First-principles data

When Li3Ga2 [R-3m] is calculated with r2SCAN, the ρ is 3.600 g/cm^3.

We ran LDA on Ti2ZrHfO8 [C222, No. 21] and found that its ρ is 5.505 g/cm^3, its average nearest-neighbor distance is 1.964 angstrom, its a-axis lattice constant is 5.453 angstrom, its lattice constant b is 10.01 angstrom, its length of lattice vector c is 5.453 angstrom and its mean bond length at the Zr site for 6-fold coordination is 2.059 angstrom.